When a surface N atom (bonded to 2 H, and to O of the adsorbate; donating an H bond to N; 0.5 Å above the adsorbate-free surface's top heavy atom) beside reacted atomic O (turned into H2NO (with NH2 from the slab, on Si)) on Si$_3$N$_4$(10-10) (β phase, NH$_2$: 4.5 nm⁻², NH: 4.5 nm⁻²) (coverage = 0.76/nm2) is calculated with HSE06 ΔSCF on r2SCAN+rVV10 geometries (remark: its lab check passed, but had no case like this; other products may be lower; less sure, as electrons probably drifted into a level that the hole pulls down), the N 1s core ionization energy (relative to the vacuum level of the surface with no adsorbate, calibrated using one experimental peak) is 404.88 eV and the N 1s CLS relative to the substrate component is 3.47 eV.